Computed values

Q: What does PBEsol+DMFT give for the hafnium titanium oxide HfTiO (space group P3m1) (in the unit cell of HfZrO)?
A: The calculated electronic band gap is 0.00 eV.

Q: What does HSE give for the titanium aluminum silicide TiAlSi (space group P3_212)?
A: The calculated electronic band gap is 0.00 eV.